r2SCAN+rVV10 run on single Rh adatom at an In-substituted B-type step of Rh(111), with every second edge atom replaced by In (remark: this method missed its lab check on barriers; the adatom is metastable, as it's lower once it enters or rearranges the surface; the slab's magnetism may be an artefact; the added element's arrangement is assumed) finished: hopping activation energy on the upper side of the step, on the terrace = 0.199 eV, edge-diffusion activation barrier at the lower step edge (hop mechanism) = 0.705 eV, step-descent barrier by hopping, from the upper step edge = 0.925 eV, Ehrlich–Schwoebel barrier for hopping (step-descent saddle energy minus terrace saddle energy) = 0.819 eV, activation energy for step descent via the exchange mechanism, starting at the upper edge = 0.230 eV, saddle-point energy for step descent by exchange relative to the terrace-diffusion saddle point = 0.124 eV